At the DD-RSH-CAM level, Rh on Bi's site in rhombohedral Bi2Te3 (R-3m) (remark: this method missed its lab check) shows a sole stable charge state of 0.00 e.
At the r2SCAN with HSE06 band edges level, Sc on Dy's site in Dy2O3 (Ia-3) (on the 8a site with 6 O neighbours at a mean 2.28 Å) (remark: a further charge may be stable) shows a sole stable charge state of 0.00 e.